Simulation summary

Calculations on a regular Si-O bond near the interface of SiO2 on relaxed Si0.25Ge0.75(001) (2.1 Å into the amorphous SiO2 from interface 1, total charge 0, reaction: among the atoms of Si-O + H2, a step that breaks Si-O and H-H and forms Si-H and O-H) with HISS (remark: one path at one site in one model; a more direct path may be much lower; not checked against measurements) yield an energy of the transition state relative to the neutral site alone and H2 in the gas of 3.24 eV.